Relaxed structures from a DFT study of Co substituting for Al at the Σ7 (321)[-111] symmetric tilt grain boundary in CsCl-type NiAl

They can include metastable forms and reference structures, such as a clean host or a free molecule. Learned potentials proposed many of the starting structures, and made any amorphous part.

A bicrystal and its third vector (Al101CoNi102, net moment 2.3 μB), relaxed in r2SCAN:
204
Lattice="8.267 -6.1864 -0.0056 6.6136 6.1864 0.0021 -0.0063 0.0157 26.4757" pbc="T T T"
Ni 4.888 -1.066 0.621
Ni 9.848 -1.066 0.614
Al 2.414 -1.019 0.622
Al 7.373 -1.024 0.623
Al 12.334 -1.022 0.619
Ni 6.542 5.122 0.622
Al 7.396 -4.944 1.087
Al 4.088 1.243 1.096
Al 9.05 1.239 1.081
Ni 1.605 1.287 1.197
Ni 6.565 1.284 1.189
Ni 11.527 1.286 1.195
Ni 6.43 -2.779 2.075
Ni 11.391 -2.779 2.073
Al 3.994 -2.746 2.135
Al 8.957 -2.744 2.14
Al 5.648 3.441 2.139
Ni 8.082 3.403 2.068
Al 0.766 -0.503 2.797
Ni 3.261 -0.472 2.778
Al 5.725 -0.501 2.798
Ni 8.221 -0.472 2.773
Al 10.685 -0.503 2.794
Ni 13.182 -0.475 2.774
Ni 8.141 -4.513 3.527
Ni 4.837 1.675 3.533
Ni 9.795 1.673 3.525
Al 2.369 1.671 3.562
Al 7.328 1.67 3.554
Al 12.288 1.669 3.558
Al 7.342 -2.288 4.321
Al 12.302 -2.29 4.319
Al 8.994 3.896 4.317
Ni 4.874 -2.296 4.359
Ni 9.837 -2.297 4.367
Ni 6.533 3.887 4.359
Ni 1.575 -0.087 5.072
Al 4.051 -0.08 5.093
Ni 6.534 -0.081 5.072
Al 9.01 -0.083 5.088
Ni 11.497 -0.089 5.071
Al 13.972 -0.084 5.089
Ni 6.522 -4.062 5.86
Al 8.999 -4.078 5.854
Ni 3.219 2.129 5.871
Al 5.694 2.115 5.868
Ni 8.175 2.127 5.858
Al 10.653 2.11 5.857
Ni 3.243 -1.873 6.603
Ni 8.21 -1.869 6.612
Al 5.716 -1.847 6.629
Al 10.679 -1.845 6.648
Ni 4.894 4.321 6.613
Al 7.366 4.335 6.637
Ni 8.137 -5.845 7.401
Ni 4.833 0.347 7.403
Al 2.367 0.35 7.352
Al 7.326 0.357 7.354
Ni 9.786 0.351 7.389
Al 12.283 0.352 7.355
Al 9 2.564 8.15
Ni 4.872 -3.584 8.179
Al 7.352 -3.629 8.151
Ni 9.825 -3.594 8.172
Al 4.047 2.568 8.158
Ni 6.527 2.605 8.202
Ni 6.603 -1.429 8.894
Ni 8.255 4.758 8.914
Al 4.085 -1.395 8.964
Al 9.053 -1.388 8.972
Ni 11.56 -1.411 8.966
Al 5.736 4.795 8.97
Al 8.962 -5.455 9.63
Al 5.657 0.723 9.638
Ni 3.122 0.77 9.609
Ni 8.08 0.782 9.613
Al 10.609 0.762 9.61
Ni 13.035 0.78 9.606
Ni 8.227 -3.133 10.42
Al 10.711 -3.119 10.444
Ni 4.923 3.022 10.401
Ni 9.865 3.039 10.412
Al 5.733 -3.06 10.479
Al 7.375 3.151 10.519
Al 2.505 -1.002 11.423
Al 7.431 -0.993 11.382
Ni 10.022 -0.978 11.498
Al 12.478 -1.039 11.472
Al 7.38 -4.975 11.721
Al 4.08 1.231 11.738
Al 9.033 1.206 11.735
Ni 11.509 1.232 11.716
Ni 1.581 1.253 11.736
Ni 6.555 1.273 11.731
Ni 5.052 -0.943 11.863
Ni 6.718 5.222 11.909
Al 4.096 -2.938 12.749
Al 9.077 -2.873 12.735
Ni 6.646 -2.944 12.781
Ni 11.568 -2.94 12.765
Co 5.733 3.239 12.839
Ni 8.286 3.232 12.814
Ni 8.319 -5.07 13.86
Ni 5.001 1.03 13.867
Al 2.525 1.059 13.865
Al 7.479 1.054 13.869
Ni 9.97 1.11 13.872
Al 12.444 1.087 13.865
Al 5.817 -1.226 14.326
Al 10.758 -1.192 14.276
Al 7.452 4.982 14.317
Ni 3.343 -1.242 14.408
Ni 13.227 -1.201 14.399
Ni 8.294 -1.245 14.464
Ni 6.771 -3.363 15.319
Ni 3.466 2.825 15.288
Al 5.898 2.798 15.29
Ni 8.421 2.83 15.305
Al 9.208 -3.396 15.362
Al 10.856 2.792 15.383
Ni 1.671 0.513 16.011
Al 4.169 0.54 16.037
Ni 6.632 0.512 16.025
Al 9.128 0.547 16.04
Ni 11.592 0.51 16.005
Al 14.089 0.541 16.032
Ni 10.026 -1.632 16.749
Al 2.568 -1.628 16.784
Ni 5.063 -1.636 16.772
Al 7.528 -1.631 16.803
Al 12.491 -1.63 16.765
Ni 6.715 4.54 16.754
Al 2.559 2.331 17.542
Al 7.51 2.331 17.541
Al 5.86 -3.862 17.557
Ni 8.327 -3.853 17.595
Ni 5.032 2.344 17.565
Ni 9.977 2.337 17.605
Al 0.881 0.118 18.322
Ni 3.356 0.125 18.302
Al 5.84 0.126 18.33
Ni 8.318 0.13 18.31
Al 10.804 0.123 18.324
Ni 13.28 0.117 18.304
Al 4.199 -2.07 19.095
Ni 6.675 -2.085 19.094
Al 9.162 -2.07 19.089
Ni 11.639 -2.084 19.073
Al 5.853 4.113 19.089
Ni 8.328 4.098 19.092
Ni 9.959 -4.275 19.826
Ni 6.652 1.913 19.836
Ni 11.607 1.912 19.847
Al 7.485 -4.298 19.866
Al 4.182 1.893 19.854
Al 9.138 1.89 19.873
Al 2.568 -0.314 20.576
Ni 5.061 -0.3 20.633
Al 7.528 -0.315 20.582
Ni 10.02 -0.302 20.626
Al 12.487 -0.317 20.573
Ni 6.715 5.879 20.63
Ni 8.331 -2.562 21.42
Al 5.85 -2.521 21.382
Al 10.812 -2.521 21.369
Ni 5.025 3.622 21.421
Ni 9.984 3.626 21.424
Al 7.504 3.664 21.381
Ni 6.595 -4.724 22.141
Ni 3.291 1.466 22.134
Al 9.118 -4.754 22.19
Al 5.811 1.433 22.196
Al 10.769 1.43 22.204
Ni 8.25 1.463 22.151
Ni 1.821 -0.742 22.829
Ni 6.781 -0.743 22.834
Ni 11.741 -0.746 22.827
Al 4.241 -0.689 22.866
Al 9.202 -0.696 22.863
Al 5.895 5.494 22.864
Ni 4.981 -2.994 23.645
Ni 9.943 -2.994 23.638
Ni 6.636 3.194 23.644
Al 7.467 -3.092 23.714
Al 4.16 3.089 23.718
Al 9.118 3.098 23.716
Al 2.431 1.054 24.645
Al 12.351 1.053 24.648
Al 7.384 1.055 24.652
Ni 3.336 -1.216 24.957
Al 5.823 -1.168 24.955
Ni 8.297 -1.214 24.957
Al 10.785 -1.169 24.951
Ni 13.257 -1.216 24.952
Al 7.477 5.021 24.956
Ni 8.131 -5.199 25.103
Ni 4.822 0.983 25.131
Ni 9.784 0.988 25.084
Ni 6.581 -3.179 26.024
Al 9.11 -3.21 25.988
Ni 3.274 3.008 26.028
Al 5.804 2.98 25.994
Ni 8.236 3.009 26.024
Al 10.763 2.974 25.992

A bicrystal and its third vector (Al33CoNi34, net moment 2.3 μB), relaxed in r2SCAN:
68
Lattice="4.9602 0 -0.0006 1.6534 6.1864 0.0054 -0.003 0.0241 26.4391" pbc="T T T"
Ni 1.587 5.114 0.626
Al 4.073 5.158 0.629
Al 4.096 1.235 1.093
Ni 1.612 1.28 1.198
Ni 3.127 3.399 2.079
Al 5.654 3.435 2.144
Al 2.425 5.678 2.804
Ni 4.921 5.708 2.782
Ni 4.841 1.668 3.533
Al 2.373 1.664 3.563
Al 4.04 3.891 4.325
Ni 1.576 3.882 4.37
Ni 3.234 6.095 5.08
Al 5.709 6.099 5.098
Al 0.737 2.105 5.868
Ni 3.219 2.123 5.872
Al 2.413 4.334 6.648
Ni 4.903 4.31 6.613
Al 2.368 0.348 7.36
Ni 4.832 0.341 7.404
Ni 1.567 2.596 8.197
Al 4.047 2.56 8.163
Ni 3.295 4.759 8.932
Al 5.74 4.794 8.979
Al 0.696 0.727 9.633
Ni 3.121 0.778 9.613
Ni 4.911 3.034 10.403
Al 2.419 3.123 10.501
Al 4.188 5.174 11.451
Al 4.089 1.226 11.728
Ni 1.592 1.253 11.718
Ni 1.754 5.217 11.774
Ni 3.35 3.25 12.78
Co 5.765 3.257 12.81
Al 2.524 1.097 13.849
Ni 5.009 1.066 13.852
Al 2.501 4.987 14.269
Ni 4.985 5.009 14.39
Al 0.949 2.824 15.273
Ni 3.481 2.854 15.272
Ni 1.68 0.528 15.99
Al 4.179 0.56 16.014
Ni 1.778 4.557 16.732
Al 4.243 4.577 16.75
Al 2.567 2.344 17.506
Ni 5.043 2.356 17.545
Al 0.891 0.14 18.293
Ni 3.368 0.14 18.275
Ni 3.38 4.117 19.049
Al 5.864 4.132 19.056
Ni 1.701 1.932 19.803
Al 4.191 1.909 19.826
Al 4.227 5.888 20.547
Ni 1.759 5.901 20.597
Al 2.554 3.684 21.346
Ni 5.033 3.643 21.387
Ni 3.3 1.482 22.103
Al 0.86 1.448 22.162
Ni 3.486 5.458 22.802
Al 5.907 5.512 22.834
Ni 1.688 3.207 23.611
Al 4.171 3.107 23.683
Al 2.443 1.066 24.612
Al 2.53 5.031 24.925
Ni 5.004 4.982 24.926
Ni 4.837 0.999 25.075
Al 0.858 2.988 25.96
Ni 3.289 3.018 25.994
